DFT results

At the rev-vdW-DF2 level, the band of the Hf-N stretch of N bonded to two C and Hf (mixed with the rock of CH3 bonded to N; symmetric N-C stretch of CH3 bonded to N; 2 modes per cell) at the reacting site after the step Zr-O-H* + Hf(NMe2)4 → Zr-O-Hf(NMe2)3* + HNMe2 (earlier: ZrCl4 binds at O-H and loses Cl as HCl, then H2O replaces the grafted group's Cl with OH, releasing HCl (three times)) on Q³ α-cristobalite SiO2(101) surface (4.9 SiOH nm⁻²) (1.6 nm² cell) (remark: not checked against measurements; the product may have lower forms) shows an infrared intensity (per cell, field normal to the surface) of 9.4 km/mol.

At the rev-vdW-DF2 level, the band of the skeletal bend at Si bonded to C, two O and Si (mixed with the Si-Si stretch of Si bonded to C, two O and Si; the highest in wavenumber of 3 such; one mode per cell) at the reacting site after the step Si-H* + SiPh(OMe)3 → Si-SiPh(OMe)2* + MeOH on Si(100)-(2×1), with one H on each dimer atom (1.2 nm² cell) (remark: not checked against measurements; the product may have lower forms) shows an infrared intensity (per cell, field normal to the surface) of 45 km/mol.

At the PBEsol level, the band of the antisymmetric C-H stretch of CH2 bonded to Al and C (mixed with the antisymmetric C-H stretch of CH3 bonded to C; one mode per cell) at the reacting site after the step O-H* + AlEt3 → O-AlEt2* + C2H6 on OH-covered monoclinic HfO2(-111) (2.3 terminal OH nm⁻², 2.3 bridging OH nm⁻²) (1.3 nm² cell) (remark: not checked against measurements; the product may have lower forms) shows an infrared intensity (per cell, field normal to the surface) of 0.2 km/mol.

According to PBEsol, the band of the antisymmetric La-O stretch of O bonded to Hf and three La (one mode per cell) at the reacting site after the step O-H* + O-HfCl3* → (O)2HfCl2* + HCl (earlier: HfCl4 binds at O-H and loses Cl as HCl) on hydroxylated hexagonal La2O3(0001), with 10.0 OH per nm² (1.2 nm² cell) (remark: not checked against measurements; one of several forms of this termination; the product may have lower forms; rough, from few k-points) has an infrared intensity (per cell, summed over both in-plane directions) of 8.4 km/mol.

At the r²SCAN+rVV10 level, the band of the symmetric C-H stretch of CH3 bonded to Si (3 modes per cell) at the reacting site after the step S-H* + SiMe3(NMe2) → S-SiMe3* + HNMe2 on one-third dissociated H2S monolayer on zinc-blende ZnS(110) (one molecule per surface Zn, fragments SH and H) (1.2 nm² cell) (remark: not checked against measurements; the product may have lower forms) shows an infrared intensity (per cell, field normal to the surface) of 8.9 km/mol.

At the PBEsol level, the band of the symmetric C-H stretch of CH3 bonded to N (6 modes per cell) at the reacting site after the step S-H* + Hf(NMe2)4 → S-Hf(NMe2)3* + HNMe2 on Ge(100)-(2×1), with one SH and one H on each dimer, and every SH on the same side of the row (1.3 nm² cell) (remark: not checked against measurements; the product may have lower forms) shows an infrared intensity (per cell, field normal to the surface) of 76 km/mol.

At the r²SCAN+rVV10 level, the band of the antisymmetric C-H stretch of CH3 bonded to Si (4 modes per cell) at the reacting site after the step SiMe3* → SiMe2* + Me* (earlier: SiMe3(NMe2) dissociates at its bond to NMe2) on clean Ir(111) surface (1.0 nm² cell) (remark: not checked against measurements; the product may have lower forms) shows an infrared intensity (per cell, field normal to the surface) of 12 km/mol.

According to PBEsol, the band of the antisymmetric deformation of CH3 bonded to N (mixed with the antisymmetric deformation of CH3 bonded to C; scissor of CH2 bonded to C and N; 5 modes per cell) at the reacting site before the step N-Hf(NH2)(NEtMe)2* + NH3 → N-Hf(NH2)2(NEtMe)* + HNEtMe (earlier: Hf(NEtMe)4 binds at N-H and loses NEtMe as HNEtMe, then NH3 replaces the grafted group's NEtMe with NH2, releasing HNEtMe) on β-Si3N4(0001) with surface densities of 6.0 nm⁻² for NH2 and 6.0 nm⁻² for NH (1.5 nm² cell) (remark: not checked against measurements; rough, from few k-points) has an infrared intensity (per cell, summed over both in-plane directions) of 21 km/mol.

At the rev-vdW-DF2 level, the band of the symmetric Co-C stretch of CH bonded to two C and Co (one mode per cell) at the reacting site after the step CoCp(CO)2 → Co(C5H5)(CO)* + CO* on clean Rh(111) surface (1.0 nm² cell) (remark: not checked against measurements; the product may have lower forms) shows an infrared intensity (per cell, field normal to the surface) of 0.8 km/mol.

At the PBEsol level, the band of the O-H stretch of OH bonded to Hf and In (one mode per cell) at the reacting site after the step O-HfCl3* + H2O → O-HfCl2(OH)* + HCl (earlier: HfCl4 binds at O-H and loses Cl as HCl) on a-InGaZnO4 terminated by OH at an areal density of 6.9 nm⁻² (1.2 nm² cell) (remark: not checked against measurements; one small patch, and a learned potential made the glass; other bonds also changed, which the equation doesn't show; the product may have lower forms; rough, from few k-points) shows an infrared intensity (per cell, summed over both in-plane directions) of 10 km/mol.

At the rev-vdW-DF2 level, the band of the C-C stretch of CH3 bonded to C (the lower in wavenumber of 2 such; one mode per cell) at the reacting site after the step AlMe2(OiPr) → AlMe(OiPr)* + Me* on clean Ru(0001) surface (1.0 nm² cell) (remark: not checked against measurements; the product may have lower forms) shows an infrared intensity (per cell, field normal to the surface) of 4.8 km/mol.

At the r²SCAN+rVV10 level, the band of the C-H stretch of CH2 bonded to C and two Mo (the lower in wavenumber of 2 such; one mode per cell) at the reacting site after the step Et* → CH2=CH2* + H* (earlier: Et is adsorbed alone) on bare Mo(110) (1.1 nm² cell) (remark: not checked against measurements; the product may have lower forms) shows an infrared intensity (per cell, field normal to the surface) of 0.1 km/mol.

At the r²SCAN+rVV10 level, the band of the Mo-O stretch of O bonded to Mo (one mode per cell) at the reacting site after the step MoO2Cl2 → MoOCl2* + O* on bare Pt(111) (1.1 nm² cell) (remark: not checked against measurements; the product may have lower forms) shows an infrared intensity (per cell, field normal to the surface) of 20 km/mol.

At the PBEsol level, the band of the O-H stretch of hydrogen-bonded OH bonded to two Al (the lower in wavenumber of 2 such; one mode per cell) at the reacting site after the step O-H* + HfCl4 → O-HfCl3* + HCl on amorphous Al2O3 with 7.2 OH per nm² (1.1 nm² cell) (remark: not checked against measurements; one small patch, and a learned potential made the glass; other bonds also changed, which the equation doesn't show; the product may have lower forms; rough, from few k-points) shows an infrared intensity (per cell, summed over both in-plane directions) of 2900 km/mol.